Computed values

Compound; Symmetry; Case; Method; Remark; Result
polar orthorhombic (Pca21) ZrO2 with La on 12.5% of the cation sites, Ti on 6.25% of the cation sites and compensating vacancies on 3.12% of the O sites; -; stress-free, one quasi-random Zr26La4Ti2O62 cell, single domain, axis 1 the long one and 3 along the polarization as counted from fluorite; r²SCAN+rVV10; the polar phase is strongly distorted; clamped-ion elastic constant C33 416 GPa
CuZr2S4; Fd-3m; relaxed using the r2SCAN functional; GGA-PBEsol; -; product of bulk resistivity and electron mean free path, ρ₀λ, for constant mean free path 21.9 ×10⁻¹⁶ Ω m²
third transition state for cleavage of the Ge–Si bond in the SiGe cluster model Ge(SiH3)(OH)2-SiH3 by HF2⁻ in aqueous solution; -; "no further explicit waters, etchant at 1 mol/L, associative path; at this point: 2 H transfers"; B3LYP-D4/C-PCM; -; "Ge(central)–Si(leaving) bond length 4.076 Å; imaginary frequency magnitude 815 cm⁻¹"
CH2CNCH(ads) on RuAl(100) with Al termination; -; -; rev-vdW-DF2; -; "q_Bader(ads) -1.74 e; work function change upon adsorption at one adsorbate per 1.07 nm² 0.45 eV; top harmonic vibrational frequency of the adsorbed species 2993 cm⁻¹"